{"compound": "AlSb (F-43m) with C on 1.56% of the Al sites (2.7×10²⁰ cm⁻³)", "system": "periodic array of neutral dopants, at the undoped r2SCAN+rVV10 lattice", "method": "r2SCAN", "remark": "not checked against measurements", "average linear lattice strain if the cell were allowed to relax [%]": -0.230, "ratio of linear lattice strain to dopant concentration, ε/N [Å3]": -8.59, "computed Eg(strained) − Eg(unstrained) for the dopant-induced lattice strain alone [eV]": -0.009}
{"compound": "GaP (F-43m) at a substitutional Ge doping level of 3.9×10²⁰ cm⁻³ (Ga-site dopant fraction x = 1.56%)", "system": "periodic charge-neutral doping, pristine r2SCAN lattice constants", "method": "r2SCAN", "remark": "not checked against measurements", "average linear lattice strain if the cell were allowed to relax [%]": 0.029, "ratio of linear lattice strain to dopant concentration, ε/N [Å3]": 0.75, "computed Eg(strained) − Eg(unstrained) for the dopant-induced lattice strain alone [eV]": 0.001}